Computed values

| Crystal | System | Method | Remark | Bader charge of the reacting Si atom at the transition state [e] | Bader charge of the reacting F atom at the transition state [e] | Bader charge of the reacting Al atom at the transition state [e] | Bader charge of the reacting C atom at the transition state [e] |
|---|---|---|---|---|---|---|---|
| amorphous-phase SiO$_2$, θ(F) = 4.1 nm⁻² | ligand transfer F* + Al(CH3)3 → CH3* + AlF(CH3)2, which hands CH3 to a top Si atom (originally bonded to 3 O and 1 F), 1.45 nm² cell | r²SCAN+rVV10 | one patch of a glass that a learned potential made | 3.31 | -0.92 | 2.43 | -0.81 |